With r2SCAN+rVV10, we obtain for a neutral Pb atom on Si's site in clean P-terminated Si(001)-(2×1) (surface supercell of 2.36 nm²) a mean Pb–host bond length d_avg at a site in the second atomic layer of 2.67 angstrom, a mean Pb–host bond length at a layer-3 site between the dimer rows of 2.62 angstrom, a mean host–Pb bond length for substitutional Pb in the fourth atomic layer between the dimer rows of 2.61 angstrom, an average Pb–host bond length, fourth atomic layer, beneath a dimer row of 2.54 angstrom, a d_avg of the Pb–host bonds with Pb in atomic layer 6 of 2.57 angstrom and a mean Pb–host bond distance at a ninth-layer site of 2.57 angstrom.